When MnFeCo2Ni4 intermetallic (Pmm2, orthorhombic) (+2.25% biaxial strain in (001), no Poisson relaxation) is calculated with PBEsol, the net spin moment is 1.39 μB per atom.
When Ni (Im-3m) is calculated with PBEsol, the net spin moment is 0.52 μB per atom. Experimentally, Ni (bcc, Im-3m) has a saturation moment per atom of 0.52 μB (film under 3.5 nm thick on GaAs(001)).
We ran PW91 on BiFe2O6Sb (Cm, monoclinic) (+2% biaxial strain in (100), no Poisson relaxation) and found that its net spin moment is 1.00 μB per atom.
When RuRhCo8 intermetallic (P3m1, trigonal) (+2% [11-20] uniaxial strain) is calculated with PBE, the net spin moment is 1.29 μB per atom.
When Fe4Co3Pd (Im-3m) (+3.6% shear strain between [001] and [110]) is calculated with LDA, the net spin moment is 2.06 μB per atom.
When monoclinic MnS4Sb2 (C2/m, monoclinic) (-0.75% biaxial strain parallel to (001)) is calculated with rev-vdW-DF2, the net spin moment is 0.71 μB per atom.
When CrRu4NbN6 (chromium ruthenium niobium nitride) (P-3m1, trigonal) is calculated with LDA, the net spin moment is 0.10 μB per atom.
We ran PBEsol on ScHfFe4 intermetallic (F-43m, cubic) and found that its net spin moment is 0.97 μB per atom.
When V3Ni2Si3 (vanadium nickel silicide) (Cmcm, orthorhombic) is calculated with PBE, the net spin moment is 0.00 μB per atom.
We ran LAK on hexagonal FeTe (input structure in space group P63/mmc) and found that its net spin moment is 1.15 μB per atom.
We ran HSEsol on MnSe (manganese selenide) (R-3m, rhombohedral) and found that its net spin moment is 0.00 μB per atom.
We ran r2SCAN on RbNiInF6 (rubidium nickel indium fluoride) (Imma, orthorhombic) and found that its net spin moment is 0.00 μB per atom.